{"compound": "extra Si atom at an interstitial site near the SiO2/Si3N4 interface", "system": "2.3 Å past interface 1 into the amorphous Si3N4, for q = +2 bound to 2 N, for q = -2 bound to 1 N + 3 Si", "method": "HSE06", "remark": "one site in one model; its rebonding leaves an atom further out short of a bond; this method missed its lab check; includes rebonding", "vertical defect level above the valence band edge of amorphous Si3N4, charge state +1 to 0 [eV]": 2.34, "vertical defect level above the valence band edge of amorphous Si3N4, charge state 0 to +1 [eV]": 0.16, "reorganisation energy released in charge state +1 after vertical charge transition from 0 [eV]": 2.37, "total mass-weighted displacement, +1/0 [amu^½ Å]": 26.4}